Simulation summary

| formula | space group | system | functional | remark | result |
|---|---|---|---|---|---|
| (11-20)-oriented Fe3Ga2 surface | #166 | film thickness 6.1 Å | PBEsol+DMFT | - | largest paramagnetic-state d-shell local moment at long times 2.101 μ_B; largest instantaneous d-electron local moment 2.501 μ_B |
| HfSnO4 | #119 | hafnium-site indium, on 1 of 5 sublattice sites | LDA | - | net spin magnetisation per cell 1 μ_B; maximum site-projected spin moment 0.100 μ_B |
| TlPtAsO6 | P312 | - | PBEsol | - | electronic density of states near the Fermi level (within about 0.2 eV) 0.194 states/eV per atom; isotropic shear modulus μ (Hill approximation) 59.68 GPa; VRH-averaged elastic modulus E 157.5 GPa; elastic constant C11 299.2 GPa; elastic constant C12 143.5 GPa; elastic constant C13 92.04 GPa |
| TiV2 | #227 | - | WC | - | electronic density of states near the Fermi level (within about 0.4 eV) 2.261 states/eV per atom |
| TiPd7Cu4 | #164 | palladium-site indium (next to 4 Cu, 7 Pd and 3 Ti), 14.3% In doping | r2SCAN | - | electronic density of states near the Fermi level (within about 0.4 eV) 0.496 states/eV per atom |
| TaWMo2P4 | P3m1 | (11-20) surface, 8.1 Å film | HSE06 | - | workfunction 4.50 eV |
| (110)-oriented Ti2CrCo surface | #225 | film thickness 6.3 Å | MACE-MPA-0 (machine-learned potential) | - | surface energy per unit area 2.08 J/m² |
| AgZn4In | #216 | zinc-site gallium, on 1 of 16 sublattice sites | r2SCAN+D3(BJ) | doubtful | electronic density of states near the Fermi level (within about 0.4 eV) 0.280 states/eV per atom |
| Co6Ga5Ge | #65 | - | PET-OMat-S (machine-learned potential) | - | bulk elastic modulus 166 GPa |
| LaIr2Al2 | - | (100) film, about 8 Å thick (on the ordered crystal's own axes) | r2SCAN | - | workfunction 3.99 eV |
| (10-10)-oriented Sc3CoGa3Sn2 surface | #189 | film thickness 18.0 Å | r2SCAN-L | - | theoretical Eg 0.00 eV |
| (10-10)-oriented Cd5ZnS2Se4 surface | #157 | film thickness 6.3 Å | PBEsol | - | EA 4.01 eV |